Calculated properties

formula; symmetry; system; measured; theory; remark; result
Pd2Ti; No. 139; -; -; TPSS; -; density of states within about 0.4 eV of the Fermi level 0.632 states/eV per atom
NiRhMg2Sb2; No. 15; Bi dopant on a Sb site, 1 of 8 replaced; -; r²SCAN+SOC; -; density of states within about 0.4 eV of the Fermi level 0.547 states/eV per atom
InZnHf4N2; No. 187; neutral Hf-on-In antisite defect, supercell size: 32 atoms; -; r²SCAN; -; density of states within about 0.4 eV of the Fermi level 0.400 states/eV per atom
Al2Ga4N3As3; No. 146; -; -; WC; -; density of states within about 0.4 eV of the Fermi level 0.150 states/eV per atom
L12 Ir3Ta; -; Fe dopant on an Ir site, 1 of 24 replaced; -; HSE06; doubtful: it includes the strain energy of another functional's geometry; substitution energy 2.38 eV
Hg5SeTe4; No. 82; -; -; Stillinger-Weber (force field); -; "elastic constant C44 18.39 GPa; highest zone-centre vibration of the computed cell 199.7 cm⁻¹; Poisson's ratio (Hill average) 0.346; longitudinal speed of sound in a polycrystal 2.808 km/s; transverse speed of sound in a polycrystal 1.363 km/s; elastic Debye temperature 142.9 K"
Pt2MoSe2S3Te; No. 1; -; -; CAM-B3LYP; doubtful: it includes the strain energy of another functional's geometry; energy of mixing from MoPt2Se5Te and MoPt2S5Te in the Cm structure 0.206 meV/atom
Ni3Pt3Ir(10-11) surface; No. 148; 11.0 Å thick film; -; r²SCAN+rVV10; -; "density of states within about 0.2 eV of the Fermi level 1.054 states/eV per atom; spin polarisation near the Fermi level -35.41 %; largest spin moment on one atom 1.033 μB"
TaTi; No. 65; -; -; GGA-PBEsol; -; volume 17.1 Å³/atom
ScInS2; R-3m; (11-20) surface, 7.4 Å film; -; TASK; -; electron affinity 2.86 eV
Al3Ta5C; No. 162; In dopant on an Al site, 1 of 18 replaced; -; SevenNet-l3i5 (machine-learned potential); -; substitution energy 1.26 eV
WMn2Ba3O9; No. 164; neutral O vacancy (next to 1 Mn and 1 W), 30-atom supercell, elemental reference states; -; BEEF-vdW; doubtful: it includes the strain energy of another functional's geometry; defect formation energy 4.84 eV
Pd2Co3Fe(11-20) surface; No. 156; 6.5 Å thick film; -; PET-OMat-S (machine-learned potential); -; surface energy 1.88 J/m2
Ti3Ge; No. 223; Ga dopant on a Ge site, 1 of 8 replaced; -; r²SCAN; -; "lattice constant a 5.036 Å; mean distance from the doped site to its 12 nearest neighbours 2.831 Å; change in volume per atom 0.192 %"
AlAu5; -; film, in (10-10) orientation,, approximately 13 Å in thickness, {11-20}-oriented with respect to the parent hexagonal axes; -; HSE06; -; density of states within about 0.2 eV of the Fermi level 0.274 states/eV per atom
indium nitride (InN); -; -; a = 3.548, c = 5.703 Å, density 6.88 g/cm³; r²SCAN; -; "lattice constant a 3.551 Å; lattice constant c 5.728 Å; density 6.839 g/cm³; mean distance to the nearest neighbour 2.164 Å; shortest distance between two atoms 2.164 Å"
CsMoO3; P21/m; (110) surface, 8.0 Å film; -; r²SCAN+rVV10; -; ionization energy 3.67 eV
AlCu2LaMg; No. 119; Ba dopant on a La site, 1 of 5 replaced; -; r²SCAN; -; "lattice constant a 4.225 Å; lattice constant c 11.29 Å; mean distance from the doped site to its 16 nearest neighbours 3.422 Å; change in volume per atom 1.872 %"
RhPt3Cu12; P4/mmm; -; -; PET-MAD-S 1.6 (machine-learned potential); -; "elastic constant C44 101.1 GPa; Poisson's ratio (Hill average) 0.315"
Sr2Pb; Pnma; (001) surface, 10.1 Å film; -; HSE06; -; electron affinity 2.45 eV
Co21Mn2B6; No. 225; Ni dopant on a Co site (3-fold site), 1 of 21 replaced; -; PET-OMat-S (machine-learned potential); -; substitution energy -0.06 eV
yttrium orthoaluminate (YAlO3); No. 26; (010)-oriented surface, 11.3 Å thick film; -; HSEsol; -; ionization energy 7.08 eV
Pt2B; P63/mmc; -; -; r²SCAN; -; "lattice constant a 2.927 Å; lattice constant c 10.34 Å"
RuSeTe(001) surface; No. 198; 6.2 Å thick film; -; LAK; -; electron affinity 3.99 eV
Al4Fe2Sc; No. 139; -; -; PBEsol+DMFT; -; "largest lasting moment of a d shell in the paramagnet 1.215 μB; largest instantaneous moment of a d shell 2.042 μB"
cesium tribromide (CsBr3); No. 62; (010)-oriented surface, 9.8 Å thick film; -; GGA-PBEsol; -; surface energy 0.07 J/m2
Y6C2N(010) surface; No. 12; 3.5 Å thick film; -; r²SCAN+SOC; -; density of states within about 0.2 eV of the Fermi level 0.831 states/eV per atom
Co3FeB4; No. 36; -; -; PBEsol+DMFT; -; calculated band gap 0.00 eV
Ta2Hf2SSe7; No. 156; neutral Ta self-interstitial, supercell size: 36 atoms; -; HSE06+D3(BJ); -; density of states within about 0.4 eV of the Fermi level 0.404 states/eV per atom
Re3TaS4Te4; No. 160; Sb dopant on a S site (next to 3 Re), 1 of 16 replaced; -; r²SCAN; -; substitution energy 1.88 eV
HfSnPtS6; P3m1; Pb substituting for Sn, 1 in 4; -; HSE06+D3; -; "calculated widest gap near the Fermi level 0.834 eV; calculated gap between filled and empty levels 0.834 eV"
Sr3CaIrO6; R-3c; P substituting for O, 1 in 24; -; GGA-PBEsol; doubtful: the moment doesn't fit the electron count, so bands are partly filled on this k-mesh; "net spin moment of the cell 2.889 μB; largest spin moment on one atom 0.464 μB"